Nb2CCl2 MXene [P-3m1] by r2SCAN+rVV10 => shear modulus 24 GPa, Young's modulus 57 GPa
zirconium ruthenium silicide Zr2Ru3Si [P63/mmc] by GGA-PBEsol => shear modulus 68 GPa, Young's modulus 184 GPa
calcium iron chromium oxide Ca6FeCr5O24 [I-4m2] by r2SCAN+U => shear modulus 31 GPa, Young's modulus 81 GPa
IrTe2 [P-3m1] by r²SCAN => shear modulus 22 GPa, Young's modulus 57 GPa
Li2Nb3O6H [P-6m2] by r²SCAN => shear modulus 89 GPa, Young's modulus 229 GPa
YAsTe [Pnma] by r2SCAN+rVV10 => shear modulus 48 GPa, Young's modulus 118 GPa
Mn9Al [R-3m] by r²SCAN => shear modulus 50 GPa, Young's modulus 125 GPa
tantalum manganese silicide Ta48MnSi15 [P1] by r²SCAN => shear modulus 83 GPa, Young's modulus 221 GPa
Sc4Ti2C4NBr [P-3m1] by r²SCAN => shear modulus 104 GPa, Young's modulus 255 GPa
NaLa4Co2Zn2B2 [I4/mmm] by r2SCAN+rVV10 => shear modulus 24 GPa, Young's modulus 60 GPa
intermetallic Ti4Co9Al3 [I4/mmm] by r²SCAN => shear modulus 110 GPa, Young's modulus 272 GPa
lead technetium oxide Pb8Tc2O11 [P4/nnc] by r²SCAN => shear modulus 13 GPa, Young's modulus 34 GPa
CsAg2I3 [Pnma] by r2SCAN+rVV10 => shear modulus 6 GPa, Young's modulus 16 GPa
intermetallic HfZr3Pd2 [Fd-3m] by r²SCAN => shear modulus 26 GPa, Young's modulus 74 GPa
thallium holmium indium sulfide Tl2HoInS4 [R-3m] by r2SCAN+rVV10 => shear modulus 28 GPa, Young's modulus 73 GPa
cesium zirconium nitride Cs4Zr9N12 [P-3] by r2SCAN+rVV10 => shear modulus 11 GPa, Young's modulus 27 GPa
intermetallic TiTaW6Hg [P4/nmm] by r²SCAN => shear modulus 98 GPa, Young's modulus 253 GPa
titanium aluminum carbide Ti2Al4C5 [R-3m] by r²SCAN => shear modulus 132 GPa, Young's modulus 324 GPa
HgZnBeTe3 [Pmn21] by r2SCAN+rVV10 => shear modulus 24 GPa, Young's modulus 62 GPa
SrNb3Cl3F6 [C2/m] by r²SCAN => shear modulus 13 GPa, Young's modulus 34 GPa
LaWO4I [Pc] by r2SCAN+U => shear modulus 32 GPa, Young's modulus 83 GPa
KZr3O2N2 [P63/mmc] by r²SCAN => shear modulus 98 GPa, Young's modulus 246 GPa
Ti3WSi4As4 [P4mm] by r²SCAN => shear modulus 103 GPa, Young's modulus 250 GPa
lithium magnesium iron oxide Li3Mg2FeO6 [C2/m] by r2SCAN+U => shear modulus 79 GPa, Young's modulus 192 GPa